{"compound": "cubic ordered Sn0.5Si0.5O2", "space_group": "F-43m", "method": "MACE-MPA-0+D3(BJ) (machine-learned potential)", "VRH shear modulus G [GPa]": 24.69, "VRH Young's modulus [GPa]": 68.58, "C11 [GPa]": 118.5, "C12 [GPa]": 95.20, "C44 [GPa]": 40.62, "polycrystalline Poisson's ratio ν (Hill average)": 0.389}